amorphous form of InGaZnO4, O atom (bonded to 1 In, 1 Ga and 2 Zn; 2.55 Å from the defect) at an O vacancy (charge +2; the missing O was bonded to 2 In and 2 Zn; nearest metals Zn at 2.0 Å, In at 2.2 Å, In at 2.5 Å, Zn at 2.6 Å and Ga at 3.1 Å) by DFT-r2SCAN (remark: not checked against measurements; a learned potential made the glass; includes a lasting rearrangement of the glass; without the cell's charged background, about 0.2 eV higher per unit of positive charge; with the core hole its sign may differ) → initial-state contribution to the O 1s binding energy shift from the average over O atoms in the defect-free film 0.98 eV, initial-state O 1s core-level binding energy shift relative to the same atom in the defect-free structure 0.31 eV